{"formula": "Zn2HgTe3", "sg": "Cc", "xc": "r2SCAN+rVV10 and r2SCAN", "max. thickness-shear k² [%]": 0.1, "maximum e_31,f of a clamped film [C/m2]": 0.05, "highest figure of merit for piezoelectric energy harvesting [GPa]": 0}
{"formula": "Ru2Sr4O9", "sg": "P321", "xc": "r2SCAN and HSE06", "max. thickness-shear k² [%]": 0.0, "maximum e_31,f of a clamped film [C/m2]": 0.08, "highest figure of merit for piezoelectric energy harvesting [GPa]": 0.05}
{"formula": "Sn3In4O12", "sg": "P1", "xc": "r2SCAN meta-GGA", "max. thickness-shear k² [%]": 5.0, "maximum e_31,f of a clamped film [C/m2]": 0.93, "highest figure of merit for piezoelectric energy harvesting [GPa]": 4.9}
{"formula": "Sr2MgSb2", "sg": "Cmc21", "xc": "r2SCAN+rVV10 and r2SCAN", "max. thickness-shear k² [%]": 10.8, "maximum e_31,f of a clamped film [C/m2]": 0.76, "highest figure of merit for piezoelectric energy harvesting [GPa]": 4.2}
{"formula": "FeZrTe", "sg": "F-43m", "xc": "r2SCAN meta-GGA", "max. thickness-shear k² [%]": 1.5, "maximum e_31,f of a clamped film [C/m2]": 0.72, "highest figure of merit for piezoelectric energy harvesting [GPa]": 1.7}
{"formula": "CdHg2S3", "sg": "Cc", "xc": "r2SCAN+rVV10 and r2SCAN", "max. thickness-shear k² [%]": 10.0, "maximum e_31,f of a clamped film [C/m2]": 0.73, "highest figure of merit for piezoelectric energy harvesting [GPa]": 3.3}
{"formula": "YLaSb2O8", "sg": "I-4", "xc": "r2SCAN meta-GGA", "max. thickness-shear k² [%]": 0.2, "maximum e_31,f of a clamped film [C/m2]": 0.18, "highest figure of merit for piezoelectric energy harvesting [GPa]": 0.18}
{"formula": "InLaBa2O5", "sg": "Cmc2_1", "xc": "r2SCAN meta-GGA", "max. thickness-shear k² [%]": 0.4, "maximum e_31,f of a clamped film [C/m2]": 0.23, "highest figure of merit for piezoelectric energy harvesting [GPa]": 0.3}
{"formula": "Be2SeS", "sg": "P-4m2", "xc": "r2SCAN meta-GGA", "max. thickness-shear k² [%]": 1.3, "maximum e_31,f of a clamped film [C/m2]": 0.26, "highest figure of merit for piezoelectric energy harvesting [GPa]": 1.1}
{"formula": "Al5As2PSe3", "sg": "Pmm2", "xc": "r2SCAN meta-GGA", "max. thickness-shear k² [%]": 1.1, "maximum e_31,f of a clamped film [C/m2]": 0.16, "highest figure of merit for piezoelectric energy harvesting [GPa]": 0.32}
{"formula": "TiMnSr2O5", "sg": "Ima2", "xc": "r2SCAN+U and HSE06", "max. thickness-shear k² [%]": 9.1, "maximum e_31,f of a clamped film [C/m2]": 2.30, "highest figure of merit for piezoelectric energy harvesting [GPa]": 11.3}
{"formula": "CdZnTe2", "sg": "Cm", "xc": "r2SCAN+rVV10 and r2SCAN", "max. thickness-shear k² [%]": 0.1, "maximum e_31,f of a clamped film [C/m2]": 0.05, "highest figure of merit for piezoelectric energy harvesting [GPa]": 0}
{"formula": "Y4MnOSe6", "sg": "P63mc", "xc": "r2SCAN and PBEsol+U", "max. thickness-shear k² [%]": 3.6, "maximum e_31,f of a clamped film [C/m2]": 0.58, "highest figure of merit for piezoelectric energy harvesting [GPa]": 1.6}
{"formula": "NbLi7O6", "sg": "R3", "xc": "r2SCAN meta-GGA", "max. thickness-shear k² [%]": 7.0, "maximum e_31,f of a clamped film [C/m2]": 0.86, "highest figure of merit for piezoelectric energy harvesting [GPa]": 6.5}
{"formula": "V3TiO8", "sg": "P1", "xc": "r2SCAN+U and HSE06", "max. thickness-shear k² [%]": 1.2, "maximum e_31,f of a clamped film [C/m2]": 0.57, "highest figure of merit for piezoelectric energy harvesting [GPa]": 1.7}
{"formula": "AlGeP", "sg": "P3m1", "xc": "r2SCAN meta-GGA", "max. thickness-shear k² [%]": 0.1, "maximum e_31,f of a clamped film [C/m2]": 0.08, "highest figure of merit for piezoelectric energy harvesting [GPa]": 0.1}
{"formula": "HgRb6Se4", "sg": "P6_3mc", "xc": "r2SCAN+rVV10 and r2SCAN", "max. thickness-shear k² [%]": 13.5, "maximum e_31,f of a clamped film [C/m2]": 0.46, "highest figure of merit for piezoelectric energy harvesting [GPa]": 2.7}
{"formula": "Cu2La2O2SeS", "sg": "P4mm", "xc": "r2SCAN meta-GGA", "max. thickness-shear k² [%]": 0.3, "maximum e_31,f of a clamped film [C/m2]": 0.10, "highest figure of merit for piezoelectric energy harvesting [GPa]": 0.06}
{"formula": "WO5Se", "sg": "Cc", "xc": "r2SCAN meta-GGA", "max. thickness-shear k² [%]": 30.9, "maximum e_31,f of a clamped film [C/m2]": 1.59, "highest figure of merit for piezoelectric energy harvesting [GPa]": 14.4}
{"formula": "LaCoSeO6", "sg": "P312", "xc": "r2SCAN+U", "max. thickness-shear k² [%]": 1.1, "maximum e_31,f of a clamped film [C/m2]": 0.47, "highest figure of merit for piezoelectric energy harvesting [GPa]": 1.7}
{"formula": "Cu3VSeS3", "sg": "R3m", "xc": "r2SCAN meta-GGA", "max. thickness-shear k² [%]": 0.9, "maximum e_31,f of a clamped film [C/m2]": 0.15, "highest figure of merit for piezoelectric energy harvesting [GPa]": 0.36}
{"formula": "BaSrTeSe", "sg": "R3m", "xc": "r2SCAN+rVV10 and r2SCAN", "max. thickness-shear k² [%]": 0.1, "maximum e_31,f of a clamped film [C/m2]": 0.05, "highest figure of merit for piezoelectric energy harvesting [GPa]": 0.03}
{"formula": "BaSrMgSbP", "sg": "Cmc21", "xc": "r2SCAN+rVV10 and r2SCAN", "max. thickness-shear k² [%]": 7.1, "maximum e_31,f of a clamped film [C/m2]": 0.70, "highest figure of merit for piezoelectric energy harvesting [GPa]": 3.6}
{"formula": "WCa2SrN4", "sg": "Pmn2_1", "xc": "r2SCAN meta-GGA", "max. thickness-shear k² [%]": 34.5, "maximum e_31,f of a clamped film [C/m2]": 1.89, "highest figure of merit for piezoelectric energy harvesting [GPa]": 29.0}